Calculated properties

* CrTi₂Zn (P4/mmm, #123), Ta-on-Ti substitution, 1 out of 16: PET-OMat-S (machine-learned potential) substitutional energy 0.24 eV
* wolframite InO₄Ta, Ir-on-Ta substitution, 1 out of 4: MS-B86bl (remark: doubtful: it includes the strain energy of another functional's geometry) substitutional energy 8.86 eV
* NbSi4C5 (I-4m2), B substituting for C (site 2 of 3), 1 in 25: r2SCAN meta-GGA substitutional energy 1.38 eV
* Ta3B4 (Immm), S substituting for B (3-fold site), 1 in 20: r2SCAN meta-GGA substitutional energy 5.54 eV
* NbAu2 (I4/mmm), Hf substituting for Nb, 1 in 9: r2SCAN meta-GGA substitutional energy -1.03 eV
* ZrTaC2 (P3m1), Sc substituting for Ta (site 2 of 3), 1 in 9: HSE06 hybrid DFT substitutional energy -0.37 eV
* MgO₃V (Cmcm, #63), Al-on-Mg substitution, 1 out of 6: r²SCAN+D3(BJ)-ATM substitutional energy 0.67 eV
* Heusler AlCo₂Ti (Fm3̄m, #225), Pb-on-Al substitution, 1 out of 8: MACE-MPA-0 (machine-learned potential) substitutional energy 2.69 eV
* chalcostibite CuS₂Sb, Ru-on-Cu substitution, 1 out of 8: r2SCAN meta-GGA substitutional energy 1.90 eV
* B₂Ru (Pmmn, #59), Ti-on-Ru substitution, 1 out of 8: PET-OMAD-S (machine-learned potential) substitutional energy -0.52 eV
* corundum-type O₃Ti₂, Ge-on-Ti substitution, 1 out of 16: DFT (PBEsol) substitutional energy 4.76 eV
* ordered Ga₀.₇₅Al₀.₂₅As (P3m1, #156), Bi-on-As substitution (site 1 of 4), 1 out of 16: r2SCAN meta-GGA substitutional energy 1.43 eV
* InMnScSe₃ (Cmcm, #63), Tl-on-In substitution, 1 out of 6: r2SCAN meta-GGA (remark: not the ground state) substitutional energy -0.43 eV
* ordered In₀.₂₅Ga₀.₇₅Se₀.₇₅S₀.₂₅, Zn-on-Ga substitution (next to 1 In, 1 S and 2 Se) in a sheet, 1 out of 12: DFT (PBEsol) substitutional energy 0.78 eV
* ordered GaSe₀.₇₅S₀.₂₅ (Pmc2₁, #26), Br-on-Se substitution (site 3 of 3), 1 out of 12: rev-vdW-DF2 (remark: doubtful: it includes the strain energy of another functional's geometry) substitutional energy 0.81 eV
* LaIrSn (P31m), In substituting for Sn, 1 in 9: mBEEF (remark: doubtful: it includes the strain energy of another functional's geometry) substitutional energy 0.46 eV
* Hf₂PtS₆ (P3̄m1, #164), I-on-S substitution (site 3 of 3), 1 out of 24: optPBE-vdW substitutional energy 1.03 eV
* reidite (ZrSiO4) (I41/a), S substituting for O, 1 in 16: WC (remark: doubtful: it includes the strain energy of another functional's geometry) substitutional energy 5.25 eV
* AuBiInNi₃ (P3m1, #156), Hg-on-In substitution, 1 out of 6: r²SCAN+rVV10 substitutional energy 0.65 eV
* FeIr₇ (I4/mmm, #139), Pt-on-Fe substitution, 1 out of 4: HSE06 hybrid DFT (remark: doubtful: it includes the strain energy of another functional's geometry) substitutional energy 1.45 eV
* S₃Sc₄ (Cmmm, #65), Se-on-S substitution (site 1 of 2), 1 out of 12: DFT (PBEsol) substitutional energy 0.85 eV
* AlB2-type ScB2 (P6/mmm), Sb substituting for Sc, 1 in 8: r2SCAN meta-GGA substitutional energy 5.68 eV
* S₄Sc₃ (P1̄, #2), Se-on-S substitution (4-fold site), 1 out of 16: r2SCAN meta-GGA substitutional energy 0.51 eV
* stannite-type Cu₂S₄SnZn, W-on-Sn substitution, 1 out of 5: PET-OMat-S (machine-learned potential) substitutional energy 1.30 eV